First-principles data

Crystal, Symmetry, Functional, Remark, Calculated smallest direct gap [eV]
In₇P₅As₂, "I4̄m2, No. 119", B1WC, "doubtful: the k-mesh, or the interpolation on it, may be too coarse", 0.865
potassium peroxide, "Cmce, No. 64", DFT-LDA, -, 2.640